Calculated properties

According to r²SCAN, an O atom (bonded to 2 Ga and 2 Zn; 3.45 Å from the defect) at interstitial H (charge +1; as a hydroxyl; nearest metals In at 2.5 Å, Zn at 2.5 Å, Zn at 2.7 Å, Zn at 2.7 Å and In at 2.7 Å) in InGaZnO4 quenched into the amorphous state at 270 K ps⁻¹ (remark: not checked against measurements; a learned potential made the glass; without the cell's charged background, about 0.2 eV higher per unit of positive charge; with the core hole its sign may differ) has an O 1s XPS binding energy shift (initial-state approximation) referenced to the mean of all O sites in the defect-free film of 0.49 eV and an O 1s BE shift (initial state only, same atom, defective minus pristine) of 0.10 eV.